| Compound | System | Functional | Remark | Force pulling the CuF back (at 145.53 fs) [eV/Å] | Force pulling the CuF back (at 181.49 fs) [eV/Å] | Force pulling the CuF back (at 217.45 fs) [eV/Å] |
|---|---|---|---|---|---|---|
| clean Cu(111) surface after addition of 6.1 F/nm² | recoil ejection of CuF from the surface, collective kick of the CuF unit (shared ligands in) along the surface normal, outward, 9 Cu–Cu and 2 F–Cu bonds to the surface, Cu at −1.44 Å relative to the highest atom, 0.66 nm² cell, 0 K, one 5.356 eV trajectory | r2SCAN molecular dynamics | may be off, as the trajectory didn't conserve energy well | 0.55 | 0.47 | 0.07 |